{"formula": "Ru(0001), with a full layer of H in fcc hollows versus methylated amorphous SiO2 (a model of SiOCH), with 2.8 Si-CH3 and 1.4 OH per nm²", "case": "initial uptake of bis(ethylcyclopentadienyl)ruthenium with no inhibitor, precursor at 10 Pa", "xc": "transition-state theory on r2SCAN+rVV10 (no better than guessing on published processes)", "remark": "this method missed its lab check on sticking probabilities; first steps on ideal surfaces, not a film's selectivity; one patch of a glass that a learned potential made; the slab may have a lower form; this approach missed its lab check on selectivity; uptake on H-covered Ru may be too high; uptake on SiOCH may be too high", "log10 of the uptake rate on H-covered Ru over that on SiOCH (250 °C)": 6.9, "log10 of the uptake rate on H-covered Ru over that on SiOCH (350 °C)": 5.0}